Formula & Symmetry & System & Method & Remark & Result \\
\hline
Bi2Te2Se & - & two-dimensional crystal, in-plane ε_xx = ε_yy = +1% & r2SCAN+D3(BJ) & - & ionization potential 5.7 eV \\
CTiO4 & F-43m & - & DFT-PBE & - & volume 17 Å³ per atom \\
NiCoMo2 & Pmmm & at the lattice parameters of Fe2CoNi & PW91 & doubtful & mean Fermi velocity 3.855 10⁵ m/s \\
NaCl-type NdS & - & - & DFT-r2SCAN & - & elastic constant C12 66.32 GPa; elastic constant C44 28.05 GPa; largest spin moment on one atom 2.997 μB; Poisson's ratio (Hill average) 0.339; longitudinal speed of sound in a polycrystal 5.247 km/s; transverse speed of sound in a polycrystal 2.592 km/s \\
GaTlSeTe & P-6m2 & - & PBE+D3(BJ) & - & formation energy -0.2 eV per atom \\
Pd5PtMn2 & P4/mmm & - & DFT-PBEsol & - & lattice constant a 3.848 Å; lattice constant c 7.722 Å; density 12.15 g/cm³; mean distance to the nearest neighbour 2.721 Å; shortest distance from Pt to its first shell of neighbours 2.721 Å; longest distance from Pt to its first shell of neighbours 2.725 Å \\
MoRuN2 & P4/mmm & - & RPBE & - & density of states within about 0.2 eV of the Fermi level 0.880 states/eV per atom; mean Fermi velocity 3.231 10⁵ m/s \\
ScGaIn2Te6 & P-6m2 & - & MACE-MPA-0 (machine-learned potential) & - & lowest optical phonon at the zone centre (negative if imaginary) -81.88 cm⁻¹ \\
PtCuAl2 & P2/m & - & DFT-PBEsol & - & density 9.314 g/cm³; mean distance to the nearest neighbour 2.600 Å; lattice constant a 4.409 Å; lattice constant b 2.827 Å; lattice constant c 4.802 Å; β of the conventional cell 111.4 ° \\
PbSnSSe & Pm & - & rev-vdW-DF2 & - & lattice constant a 4.366 Å; lattice constant b 4.196 Å; lattice constant c 11.72 Å; density 6.759 g/cm³; mean distance to the nearest neighbour 2.737 Å; β of the conventional cell 90.38 ° \\
GeSi3O8 & P312 & - & rigid-ion Morse (force field) & - & volume 18 Å³ per atom \\
AlGa5P6 & Cm & - & GLLB-SC & - & hole mass (harmonic mean over directions) 0.255 m_e \\